DFT results

1. Ag3CuI4 in #215, under biaxial strain of +1.6% in the (110) plane: PBE+D3(BJ) (remark: doubtful: it includes the strain energy of another functional's geometry) energy relative to the unstrained structure 7.312 meV atom⁻¹
2. ZrSe2, 2D sheet, uniaxial strain εxx = +2.4%, x ∥ shortest lattice vector: PBEsol valence band maximum below the vacuum level 5.54 eV
3. HgGe2Br6 in #164: LDA (remark: doubtful) hole effective mass (harmonic mean over directions) 1.361 m₀
4. GeTiO4 in #65: HSE06 theoretical lowest direct band-gap energy E_dir 2.891 eV
5. Y2AlBN4 in #6: GW (G₀W₀@PBE) theoretical E_gap 1.03 eV
6. 2H-SiC in #186, wurtzite-type initial configuration: WC bulk elastic modulus 219 GPa [observed: SiC (phase not stated): bulk modulus 227 GPa]
7. Sr2RuTiO6 in P4/mmm, +1.6% biaxial strain in the (001) plane: PBEsol DOS near EF (about ±0.2 eV) 0.391 states/eV per atom, spin polarization ratio near the Fermi energy 17.22 %
8. TiNb2Mo5 in #8, under biaxial strain of -1.6% in the (001) plane: MACE-MPA-0 (machine-learned potential) V/N 16.1 Å3/atom